Computed values

At the DFT-PBEsol level, Pd_i diffusion in B4 ZnO (path: the lowest for long-range travel, charge 0) (remark: a rival form or path lies close; not checked against measurements) shows a lowest eigenvalue of the saddle-point elastic dipole tensor relative to the orientation-averaged ground state (positive for lattice expansion) of -0.6 eV, a second-largest eigenvalue of the migration dipole tensor P_sad − ⟨Pgs⟩, ground state averaged over its orientations, positive sign for dilation of 0.3 eV and a ΔP_max, largest principal elastic dipole of the transition state after subtracting the orientation-averaged ground-state dipole (positive for dilatation of the crystal) of 1.0 eV. According to DFT-r2SCAN, Pd migration by the interstitial mechanism in BN (space group F-43m) (path: the lowest for long-range travel, charge 0) (remark: not checked against measurements) has a lowest eigenvalue of the saddle-point elastic dipole tensor relative to the orientation-averaged ground state (positive for lattice expansion) of -7.6 eV, a second-largest eigenvalue of the migration dipole tensor P_sad − ⟨Pgs⟩, ground state averaged over its orientations, positive sign for dilation of -1.6 eV and a ΔP_max, largest principal elastic dipole of the transition state after subtracting the orientation-averaged ground-state dipole (positive for dilatation of the crystal) of 4.1 eV. At the DFT-HSE06 level, V migration by the interstitial mechanism in α-Al2O3 (space group R-3c) (path: the lowest for long-range travel along one line, charge +2) (remark: the supercell may bias an open shell's anisotropy; not checked against measurements) shows a lowest eigenvalue of the saddle-point elastic dipole tensor relative to the orientation-averaged ground state (positive for lattice expansion) of 2.0 eV, a second-largest eigenvalue of the migration dipole tensor P_sad − ⟨Pgs⟩, ground state averaged over its orientations, positive sign for dilation of 10.1 eV and a ΔP_max, largest principal elastic dipole of the transition state after subtracting the orientation-averaged ground-state dipole (positive for dilatation of the crystal) of 23.1 eV. At the DFT-r2SCAN level, Sb_i diffusion in zinc-blende InP (path: the lowest for long-range travel, charge +3) (remark: a rival form or path lies close; this method missed its lab check) shows a lowest eigenvalue of the saddle-point elastic dipole tensor relative to the orientation-averaged ground state (positive for lattice expansion) of -5.0 eV, a second-largest eigenvalue of the migration dipole tensor P_sad − ⟨Pgs⟩, ground state averaged over its orientations, positive sign for dilation of -4.6 eV and a ΔP_max, largest principal elastic dipole of the transition state after subtracting the orientation-averaged ground-state dipole (positive for dilatation of the crystal) of 6.4 eV.